DFT results

methylated amorphous SiO2 (a model of SiOCH), with 2.8 Si-CH3 and 1.4 OH per nm², carrying the product of O-H* + Ru(EtCp)2 → O-Ru(EtCp)* + EtCpH, reaction Ru(EtCp)* + H2 → RuH(EtCp)* + H* (with that H on an atom that held the fragment), in-plane cell area 1.45 nm²; optB88-vdW//r2SCAN+rVV10 (remark: not checked against measurements; one patch of a glass that a learned potential made; the precursor's own reaction is doubtful; the slab may have a lower form); activation barrier relative to the adsorbed state: 1.03 eV; transition-state energy referenced to the reactants at infinite separation: 0.61 eV; reaction energy with the products still adsorbed, referenced to the separated reactants: 0.54 eV
otherwise H-terminated Si(110), reaction Si2H6(g) → Si2H5* + H* (dissociative adsorption) at two bonded surface atoms (bare Si and bare Si), in-plane supercell area 1.25 nm²; r2SCAN+rVV10 (remark: this method missed its lab check on barriers); E<sub>a</sub> from the adsorbed state: 0.30 eV; apparent barrier referenced to separated reactants: -0.21 eV; activation energy of the reverse reaction: 2.23 eV; overall kinetic barrier (largest cumulative energy climb between any state and a later one): 0.30 eV